compound & symmetry & system & theory & result \\
\hline
Cd$_2$ZnF$_6$ & Immm & at 6 GPa & rev-vdW-DF2 & mean electron mass 0.38 electron masses \\
W6AlSiC4 & P-6m2 & - & DFT (PBEsol) & density of states within about 0.4 eV of the Fermi level 0.606 states/eV per atom \\